First-principles data

## Pd7Y3As4 (C2/m, #12)
r²SCAN results
interband part of Im ε(ω) at a photon energy of 0.5 eV: 49
interband part of Im ε(ω) at a photon energy of 0.75 eV: 32
interband part of Im ε(ω) at a photon energy of 1 eV: 25
interband part of Im ε(ω) at a photon energy of 1.25 eV: 22
interband part of Im ε(ω) at a photon energy of 1.5 eV: 18
interband part of Im ε(ω) at a photon energy of 2 eV: 14

## Zr3YN4 (Pm-3m, #221)
r²SCAN results
formation energy from the elements: -1.91 eV/atom

## HfFe4Ag (F-43m)
r²SCAN results
⟨V_Bader⟩(Hf): 13.8 Å^3
⟨V_Bader⟩(Fe): 13.2 Å^3
⟨V_Bader⟩(Ag): 17.8 Å^3

## Cd3Te2O6Cl2 (C2/m, #12)
HSE results
calculated direct gap Eg^dir: 4.06 eV
calculated E_gap with SO coupling: 3.97 eV
calculated lowest direct bandgap including spin-orbit interaction: 4.05 eV

## La6AgGa5 (Immm)
r²SCAN results
bare plasma frequency ωpl: 2.17 eV
RMS Fermi velocity: 2.37 ×10⁵ m/s
λ × ρ0: 28.4 ×10⁻¹⁶ Ω m²
minimum unscreened plasma frequency: 1.98 eV
largest principal value of ωp: 2.32 eV
ρλ along the most favorable axis: 25.0 ×10⁻¹⁶ Ω m²

## Rh4VMg3 (P4/mmm, #123)
r²SCAN results
avg. Bader charge (Mg): 1.58 e
avg. Bader charge (V): 1.23 e
avg. Bader charge (Rh): -1.49 e

## C24H12N2S2 (P-1)
r2SCAN+rVV10 results
avg. Bader charge (C): 0.04 e
avg. Bader charge (H): 0.07 e
avg. Bader charge (N): -1.26 e
avg. Bader charge (S): 0.34 e

## Bi2Ni4ZrHf2Sb2 (I-42m, #121)
r²SCAN results
Bi 6s PDOS per atom integrated over occupied states: 1.6
occupied Bi 6s band center relative to the valence band maximum: -11.50 eV
Bi 6p PDOS per atom integrated over occupied states: 3.6
occupied Bi 6p band center relative to the valence band maximum: -3.30 eV
Sb 5s PDOS per atom integrated over occupied states: 1.6
occupied Sb 5s band center relative to the valence band maximum: -9.74 eV

## C16H17CuNO4S (P-1)
r2SCAN+rVV10 shifted to the HSE06 gap results
threshold energy for direct absorption of 1 per micrometer: 3.45 eV
calculated absorption edge offset above Eg: 0.44 eV
threshold energy for direct absorption of 10 per micrometer: 4.12 eV
direct absorption coefficient at 589 nm: 0.00 per μm
ideal solar cell efficiency for a 0.5 μm thick absorber with direct absorption only: 0.6 %

## Cu5Pd6Te (Immm, #71)
r²SCAN results
PDOS(EF) of palladium 4d orbitals per eV per atom of Pd: 0.25
PDOS(EF) of copper 3d orbitals per eV per atom of Cu: 0.14
PDOS(EF) of tellurium 5s orbitals per eV per atom of Te: 0.069
PDOS(EF) of tellurium 5p orbitals per eV per atom of Te: 0.55

## HfU3Na4N8 (R-3m, #166)
r²SCAN results
⟨V_Bader⟩(Na): 8.9 Å^3
⟨V_Bader⟩(U): 16.2 Å^3
⟨V_Bader⟩(Hf): 11.6 Å^3
⟨V_Bader⟩(N): 16.8 Å^3

## ZnV7 (R-3m, #166)
r²SCAN results
Fermi-level density of states: 0.95 per eV per atom

## Pt3RuLa2Ge4 (P-4m2, #115)
r²SCAN results
density of states at the Fermi energy including spin-orbit interaction: 0.36 per eV per atom

## CuMgLa6 (I4/mmm, #139)
r²SCAN results
avg. Bader charge (La): 0.31 e
avg. Bader charge (Mg): -0.46 e
avg. Bader charge (Cu): -1.41 e

## Ca3Sr2Sb3 (P63/mcm, #193)
r2SCAN+rVV10 results
volume: 33.3 A^3/atom

## AlCuV4C2 (P-6m2, #187)
r²SCAN results
interband part of Im ε(ω) at a photon energy of 0.5 eV: 59
interband part of Im ε(ω) at a photon energy of 0.75 eV: 70
interband part of Im ε(ω) at a photon energy of 1 eV: 38
interband part of Im ε(ω) at a photon energy of 1.25 eV: 32
interband part of Im ε(ω) at a photon energy of 1.5 eV: 24
interband part of Im ε(ω) at a photon energy of 2 eV: 16